Calculated properties

At the ωB97X-D3(BJ) level, the gas-phase conversion of the N,N'-dimethylacetamidinate complex Rh(Me-amd)(CO)₂ to RhH(Me-amd)(CH₃)(CO)₂ by oxidative addition of CH₄ (Me-amd: N,N'-dimethylacetamidinate) shows a Hirshfeld atomic charge on rhodium in reactant 1 of 0.22 e, a reacting C-H bond distance in reactant 2 of 1.10 angstrom, a MBO(C–H) for the reacting bond in the second reactant of 1.00 and a q(C) (Hirshfeld, second reactant) of -0.17 e.